First-principles data

DFT-r2SCAN gives L10 AuCu (uniaxial [100] strain of +1%) (remark: without LO-TO splitting) an ω_max(Γ) of 191 1/cm.

PET-OMat-S (machine-learned potential) gives EuInAlGe2 (P3m1) (remark: without LO-TO splitting) an ω_max(Γ) of 237 1/cm.

DFT-PBEsol predicts that HfIn6Sc4Ti (I4/mmm, No. 139) (+0.75% (001) biaxial strain) (remark: without LO-TO splitting) has an ω_max(Γ) of 247 1/cm.

MACE-MPA-0 (machine-learned potential) predicts that Ca4Pt2FeNiN2 (I4/mmm) (+0.8% biaxial strain in the (001) plane) (remark: without LO-TO splitting) has an ω_max(Γ) of 775 1/cm.

DFT-r2SCAN gives CdHg4Se3Te2 (Imm2) (+1.6% biaxial strain in the (001) plane) (remark: without LO-TO splitting) an ω_max(Γ) of 164 1/cm.

Stillinger-Weber (force field) predicts that Cd3S3TeZn (Pm, No. 6) (+1% (010) biaxial strain) (remark: without LO-TO splitting) has an ω_max(Γ) of 421 1/cm.

MACE-MPA-0+D3(BJ) (machine-learned potential) gives Bi2S2BrI (Pmm2) (on the lattice of Lu2S2BrI) (remark: without LO-TO splitting) an ω_max(Γ) of 275 1/cm.

PET-OMat-S (machine-learned potential) gives AgCu4Zr (F-43m, No. 216) (remark: without LO-TO splitting) an ω_max(Γ) of 318 1/cm.

rVV10 predicts that NbSe2Te2Zr (P2/m, No. 10) (remark: without LO-TO splitting) has an ω_max(Γ) of 243 1/cm.

DFT-PBEsol predicts that Ag3Cu3Mo2 (Amm2, No. 38) (remark: without LO-TO splitting) has an ω_max(Γ) of 234 1/cm.

PET-OMAD-S (machine-learned potential) gives Y2ZrN3 (P-3m1) (remark: without LO-TO splitting) an ω_max(Γ) of 509 1/cm.

PET-MAD-S 1.6 (machine-learned potential) gives theta-NTa (P-6m2, No. 187) (+1.5% biaxial (10-10) strain at constant perpendicular cell length) (remark: without LO-TO splitting) an ω_max(Γ) of 478 1/cm.

DFT-r2SCAN predicts that CdS4Sn3 (P4/mmm, No. 123) (at the lattice parameters of CdSn3Se4) (remark: without LO-TO splitting) has an ω_max(Γ) of 232 1/cm.

DFT-PBEsol gives AlCuHf (Immm, No. 71) (remark: without LO-TO splitting) an ω_max(Γ) of 390 1/cm.

DFT-PBEsol predicts that Ta6Cd3Ag (Amm2) (remark: without LO-TO splitting) has an ω_max(Γ) of 190 1/cm.

PET-OMat-S+D3(BJ) (machine-learned potential) gives SOF2 (P1) (remark: without LO-TO splitting) an ω_max(Γ) of 1236 1/cm.

DFT-r2SCAN predicts that Fe4Ir (I4/m, No. 87) (uniaxial [110] strain of +2%) (remark: without LO-TO splitting) has an ω_max(Γ) of 300 1/cm.

SevenNet-l3i5 (machine-learned potential) gives AuK2LiS2 (C2/m, No. 12) (remark: without LO-TO splitting) an ω_max(Γ) of 574 1/cm.

WC gives Br3Cd (C2, No. 5) (remark: without LO-TO splitting) an ω_max(Γ) of 205 1/cm.

DFT-PBEsol predicts that Ni2Ti (Fd-3m, No. 227) (remark: without LO-TO splitting) has an ω_max(Γ) of 420 1/cm.

EAM (force field) gives NiTi2 (I4/mmm, No. 139) (+1.2% (001) biaxial strain) (remark: without LO-TO splitting) an ω_max(Γ) of 276 1/cm.

DFT-PBEsol predicts that TaRhRu2 (I-4m2) (remark: without LO-TO splitting) has an ω_max(Γ) of 209 1/cm.

DFT-HSE06 predicts that AuCrSe2 (R3m, No. 160) (remark: without LO-TO splitting) has an ω_max(Γ) of 296 1/cm.

Stillinger-Weber (force field) predicts that wurtzite CdSe (P6_3mc, No. 186) (-2% (10-10) biaxial strain) (remark: without LO-TO splitting) has an ω_max(Γ) of 266 1/cm.